free-standing (110) slab of monoclinic (P21/c) HfO2 with 3 cation layers, bare; r2SCAN+rVV10 (remark: not checked against measurements; it may have no barrier to the lower form; only metastable); surface stress along the cell's 5.25 Å edge (positive if tensile): -0.26 N/m; surface stress perpendicular to the cell's 5.25 Å edge (positive if tensile): 4.71 N/m; magnitude of the shear surface stress along the cell's 5.25 Å edge: 0.23 N/m
a free-standing (011) film of 12 cation layers cut from polar orthorhombic (Pca21) Hf0.5Zr0.5O2, polar axis c, Hf and Zr in alternate planes, with 3 H2O taken up on each face and 1 × (H⁺ taken off on the positive face and H⁺ added on the negative face) per 37 Å² cell; r2SCAN+rVV10 (remark: not checked against measurements); surface stress along the cell's 5.25 Å edge (positive if tensile): -0.34 N/m; surface stress perpendicular to the cell's 5.25 Å edge (positive if tensile): 1.04 N/m; magnitude of the shear surface stress along the cell's 5.25 Å edge: 0.06 N/m